According to r²SCAN, a neutral vacant aluminum site (VAl) (site 4 of 4) in YSc3Al4N8 [Cm] (48 atoms per supercell) has an average nearest-neighbor outward relaxation at the defect site of 0.189 Å and a greatest distance moved by any host atom of 0.250 Å.

According to r²SCAN-L, Hf5Fe2Au [I4/mcm] has a density of states within about 0.4 eV of the Fermi energy of 0.859 states/eV per atom.

According to r²SCAN, TiGa6AlAs8 [P1] (pair in the far arrangement) (remark: doubtful: the reference from which the result counts may be unsound) has a pairwise interaction energy ΔE_int (positive = repulsive) of -0.043 eV.

At the HSE level, CaV2O5 [Pmmn] (remark: doubtful) shows a theoretical maximum gap around the Fermi energy of 3.241 eV.

According to N12-SX, SrLaAsS [R3m] has a theoretical electronic band gap of 1.31 eV.

At the BEEF-vdW level, Sr3Mg2Al4 [C2/m] shows a density of states within about 0.2 eV of the Fermi energy of 0.571 states/eV per atom.

At the DFT-LDA level, Ca2Pd6Sb (001) [C2/m] (12.1 Å slab) (remark: doubtful: it includes the strain energy of another functional's geometry) shows a surface energy of 1.41 J/m^2.

At the optB88-vdW level, a neutral Pd-on-Ag antisite in CaPd2Ag4 [I4/mmm] (28-atom cell) shows a density of states within about 0.4 eV of the Fermi energy of 0.365 states/eV per atom.